DFT results

- trigonal Pu2SrCs3Br9 in No. 164: r2SCAN+U average QTAIM atomic volume of Cs 46.1 Å³, average QTAIM atomic volume of Sr 18.8 Å³, average QTAIM atomic volume of Pu 24.4 Å³, average QTAIM atomic volume of Br 46.0 Å³
- monoclinic BiBO3 in No. 13: DFT (r2SCAN) bulk modulus 73.9 GPa
- hexagonal MnNb2Si3 in No. 194: DFT (r2SCAN) elastic modulus c11 360 GPa, elastic modulus c12 142 GPa, elastic modulus c13 119 GPa, elastic modulus c33 422 GPa, elastic modulus c44 148 GPa
- InRuF6 in C2/m: r2SCAN+rVV10 shifted to the HSE06 gap n (E ∥ b, λ = 589 nm) 1.58, refractive index for 589 nm light polarised at an angle of 38° to the a-axis 1.66, n at 589 nm along the indicatrix axis 51° from the crystallographic c axis 1.74